{"compound": "HgBiTlF₆", "space_group": "P6̄", "method": "DFT-HSE06", "calculated least direct gap [eV]": 4.15, "density [g/cm³]": 8.87, "energy above competing phases [meV/atom]": 43}
{"compound": "Rb2KAuSe2", "space_group": "R3m", "method": "DFT-HSE06", "calculated least direct gap [eV]": 3.43}
{"compound": "TiMnO₄", "space_group": "I4₁md", "method": "PBE+U", "formation energy [eV/atom]": -2.51}
{"compound": "Ac2CuSnO6", "space_group": "P21/c", "method": "r²SCAN+rVV10", "formation energy [eV/atom]": -2.68}